Simulation summary

| Crystal | System | Functional | Remark | Result |
|---|---|---|---|---|
| a-InGaZnO4 (6.9 OH/nm²) | surface O atom (bonded to Ga and In; accepting an H bond from N; 0.4 Å below the adsorbate-free surface's top heavy atom) beside reacted Ta(NMe2)5 (turned into C10H31N5Ta (with H from the slab, on Ga and O)), areal coverage of 0.86 per square nanometer | PBEsol ΔSCF on r²SCAN+rVV10 geometries | its lab check passed, but had no case like this; one small patch, and a learned potential made the glass; the surface is metastable, as it has a lower form; other products may be lower | O 1s binding energy (referenced to the vacuum level of the adsorbate-free surface, calibrated to one measured line) 534.40 eV; O 1s core-level shift with respect to the substrate line -0.25 eV |
| amine-functionalized monoclinic HfO2(001) bearing 3.8 bridging NH2 and 3.8 bridging OH groups per square nanometer | O atom (bonded to C, and to 2 Hf of the surface) of intact adsorbed acetic acid, areal coverage of 0.95 per square nanometer | r²SCAN ΔSCF on r²SCAN+rVV10 geometries | its lab check passed, but had no case like this; the surface is metastable, as it has a lower form; at best metastable, as a reacted form is lower; a bond of the surface opens | O 1s binding energy (referenced to the vacuum level of the adsorbate-free surface, calibrated to one measured line) 535.93 eV; O 1s core-level shift with respect to the substrate line 1.22 eV; initial-state contribution to the substrate-referenced oxygen 1s binding-energy shift 0.39 eV; final-state relaxation term in BE(O 1s) − BE(substrate O 1s) 0.83 eV |
| bare TiN(100) | O atom (bonded to H and C, and to Ti of the surface) of intact adsorbed MeOH, coverage 0.86 per nm² | RPBE ΔSCF on r²SCAN+rVV10 geometries | its lab check passed, but had no case like this | O 1s XPS peak position on a Fermi-referenced binding-energy scale calibrated with one measured line 534.30 eV |
| Mo(110)–monoclinic HfO2(010)–Mo(110) junction with O added at an areal density of 5.6 nm⁻² | mean line of the regular O atoms 3 to 5.5 Å from the metal in the monoclinic HfO2(010) in a stack | LAK ΔSCF on r²SCAN geometries | one small model of the interface; the oxide's binding energies are probably too high | Fermi-level-referenced O 1s binding energy (calibrated with one measured line) 531.02 eV |
| a-SiO2 (4.1 OH/nm²) | surface O atom (bonded to Si, and to Si of the adsorbate; 0.4 Å below the adsorbate-free surface's top heavy atom) beside the adsorbed product of the step O-Si(OEt)3* + H2O → O-Si(OH)(OEt)2* + EtOH (earlier: Si(OEt)4 binds at O-H and loses OEt as EtOH), areal coverage of 0.69 per square nanometer | PBEsol ΔSCF on r²SCAN+rVV10 geometries | its lab check passed, but had no case like this; one small patch, and a learned potential made the glass; the surface is metastable, as it has a lower form; the product may have lower forms | O 1s binding energy (referenced to the vacuum level of the adsorbate-free surface, calibrated to one measured line) 537.94 eV; O 1s core-level shift with respect to the substrate line -0.22 eV |
| bare monoclinic WO3(001) | surface O atom (bonded to 2 W; 2.2 Å below the surface's top heavy atom; one of 8 alike) | r²SCAN ΔSCF on r²SCAN+rVV10 geometries | its lab check passed, but had no case like this | binding energy Eb of the oxygen 1s level with respect to the vacuum level on a scale anchored to one measured peak 537.04 eV; O 1s core-level shift with respect to the substrate line 0.10 eV; initial-state contribution to the substrate-referenced oxygen 1s binding-energy shift -0.10 eV; final-state relaxation term in BE(O 1s) − BE(substrate O 1s) 0.20 eV |
| HfO2 (monoclinic, (010) orientation) between TiN(001) electrode layers | added O atom (bonded to 2 Hf at 2.02 to 2.10 Å and 1 Ti at 2.07 Å; 2.1 Å into the monoclinic HfO2(010) from the electrode's outer plane) at interstitial O (2.1 Å into the monoclinic HfO2(010) from the electrode's outer plane) in a stack | LAK ΔSCF on r²SCAN geometries | atoms' shifts narrowly missed their lab check; one small model of the interface; the stack has a lower, rebuilt form; includes a wider rearrangement of the stack; atoms move off their sites; the oxide's binding energies are probably too high | Fermi-level-referenced O 1s binding energy (calibrated with one measured line) 530.61 eV |
| bare Rh(111) surface | O atom (in C4O4W; bonded to C, and to Rh of the surface) of reacted W(CO)6 (split into C4O4W (on Rh) and 2 × CO (on Rh)), areal coverage of 1.01 per square nanometer | PBEsol ΔSCF on r²SCAN+rVV10 geometries | its lab check passed, but had no case like this; other products may be lower | O 1s XPS peak position on a Fermi-referenced binding-energy scale calibrated with one measured line 531.22 eV |